{"formula": "MgTiN2", "sg": "Pnma, #62", "xc": "r2SCAN", "rms displacement of Mg along the a axis at 298 K [Å]": 0.071, "√⟨u_b²⟩ of Mg at 298 K [Å]": 0.060, "rms displacement of Mg along c at 298 K [Å]": 0.071, "rms displacement of Ti along the a axis at 298 K [Å]": 0.056, "√⟨u_b²⟩ of Ti at 298 K [Å]": 0.070, "rms displacement of Ti along c at 298 K [Å]": 0.057}
{"formula": "3R-zirconium dichloride", "xc": "r²SCAN and r²SCAN+rVV10", "static dielectric constant": 9.3}
{"formula": "SnV4O12", "sg": "C2, #5", "xc": "r2SCAN", "remark": "signs depend on the cell's orientation", "Pockels tensor component r22 [pm/V]": 2.75, "Pockels tensor component r43 [pm/V]": 2.53, "Pockels tensor component r32 [pm/V]": 1.78, "Pockels tensor component r61 [pm/V]": 1.45, "Pockels tensor component r63 [pm/V]": -1.15, "Pockels tensor component r12 [pm/V]": 0.88}
{"formula": "SrAl2Ge2O8", "sg": "P-3", "case": "holes", "xc": "r²SCAN + SOC", "remark": "The holes are so heavy that they may hop rather than move in bands, which the calculation assumes", "peak τ-scaled power factor σS²/τ at room temperature [×10¹⁰ W/(m K² s)]": 6.7, "peak τ-scaled power factor σS²/τ at 600 K [×10¹⁰ W/(m K² s)]": 7.0, "peak τ-scaled power factor σS²/τ at 900 K [×10¹⁰ W/(m K² s)]": 9.1}
{"formula": "half-Heusler MgPtSb", "xc": "PBEsol + SOC", "electron-phonon resistivity at 300 K [μΩ-cm]": 13.0}
{"formula": "ZnAl10O16", "sg": "R3m, #160", "case": "hole transport", "xc": "HSE06 + SOC", "remark": "The holes are so heavy that they may hop rather than move in bands, which the calculation assumes", "S (900 K, doping 1e+18 cm⁻³) [μV K⁻¹]": 845, "S (900 K, doping 1e+19 cm⁻³) [μV K⁻¹]": 647, "S (900 K, doping 1e+20 cm⁻³) [μV K⁻¹]": 449, "S (900 K, doping 1e+21 cm⁻³) [μV K⁻¹]": 252}
{"formula": "Ba2SrCaTe4", "sg": "P2/m", "xc": "r²SCAN and r²SCAN+rVV10", "static dielectric constant": 11.2}
{"formula": "CaCuGe2O6", "sg": "P2_1/c, #14", "xc": "r2SCAN", "average on-site harmonic force constant for calcium [N/m]": 104, "average on-site harmonic force constant for copper [N/m]": 209, "average on-site harmonic force constant for germanium [N/m]": 535, "average on-site harmonic force constant for oxygen [N/m]": 252}